Simulation summary

Calculations on monoclinic AuGaS2 [C2/m] with DFT-PBE yield a density of 7.445 g/cm³, a mean distance to the nearest neighbour of 2.513 Å, a lattice constant a of 6.401 Å, a lattice constant b of 3.628 Å, a lattice constant c of 7.091 Å and a β of the conventional cell of 116.4 °.
With PBE+D3(BJ), we obtain for GeSSe [P21/m] a density of 4.889 g/cm³, a mean distance to the nearest neighbour of 2.462 Å, a lattice constant a of 5.858 Å, a lattice constant b of 3.507 Å, a lattice constant c of 6.074 Å and a β of the conventional cell of 90.66 °. Experiment gives GeSSe (β) a density of 3.6 g/cm³ (after shock compression).
Calculations on orthorhombic Y3GaN4 [Cmmm] with DFT-PBEsol yield a density of 6.115 g/cm³, a mean distance to the nearest neighbour of 2.296 Å, a lattice constant a of 6.574 Å, a lattice constant b of 9.761 Å, a lattice constant c of 3.322 Å and a mean distance from the Ga site to its 6 nearest neighbours of 2.345 Å.
With DFT-PBEsol, we obtain for NaI [Fm-3m] (+2.4% biaxial strain in the (110) plane) a density of 3.701 g/cm³, a mean distance to the nearest neighbour of 3.207 Å, a shortest distance from Na to its first shell of neighbours of 3.207 Å, a longest distance from Na to its first shell of neighbours of 3.273 Å and a strain normal to the (110) plane of -1.774 %. In experiments on unstrained NaI (Fm-3m), the density is 3.667 g/cm³.